Simulation summary

## CoRhSb4 [Pc]
optPBE-vdW results
remark: doubtful: it includes the strain energy of another functional's geometry
ΔE_mix vs. P21/c RhSb2 and P21/c CoSb2: 9.008 meV/atom